formula	space group	system	functional	remark	energy of formation [eV per atom]	experiment
cubic Al2 Dy3 Ni6	No. 229	-	DFT (PBE)	-	-0.57	-
Pb2AlTaO6	Fm-3m	-	r2SCAN+rVV10	-	-2.50	-
rhombohedral Li2 Nb1 O6 Ta1	No. 146	-	revPBE	doubtful: it includes the strain energy of another functional's geometry	-2.49	-
tetragonal Cd1 P2 Zn2	No. 111	-	PBE+D3(BJ)	doubtful: it includes the strain energy of another functional's geometry	0.11	-
monoclinic ordered Si$_{0.5}$Ge$_{2.5}$P$_{4}$	No. 6	-	r2SCAN+rVV10	doubtful: it includes the strain energy of another functional's geometry	0.23	-
monoclinic Co1 O8 Rb1 S2	No. 12	-	PBE+U	-	-1.85	-
ZnLu2S4	Fd-3m	-	DFT (PBEsol)	-	-1.69	-
CuI	-	sheet	DFT (LDA)	-	-0.32	-
tetragonal As1 B2 Sb1	No. 115	-	PET-OMat-S (machine-learned potential)	-	0.25	-
orthorhombic Hf1 Nb2 O8 V1	No. 65	-	DFT (r2SCAN)	doubtful: it includes the strain energy of another functional's geometry	-3.10	-
MgZn6O7	R3m	-	PBEsol+D3(BJ)	doubtful: it includes the strain energy of another functional's geometry	-1.66	-
monoclinic Ga1 N8 Sc3 Y4	No. 10	-	AM05	doubtful: it includes the strain energy of another functional's geometry	-1.77	-
orthorhombic Ni1 Si3 Ti1	No. 65	-	DFT (PBE)	-	-0.42	-
trigonal ordered GaTe$_{0.75}$Se$_{0.25}$	No. 156	-	vdW-DF-cx	doubtful: it includes the strain energy of another functional's geometry	-0.37	-
cubic Ag1 Au1	No. 221	-	SCAN	doubtful: it includes the strain energy of another functional's geometry	-0.03	Ag0.5Au0.5 (alloy, Fm-3m): formation enthalpy = -0.95 kcal/mol, or -0.0412 eV/atom (solid solution)
rhombohedral Ga1 Pb1	No. 166	-	PET-MAD-S 1.6 (machine-learned potential)	-	0.21	-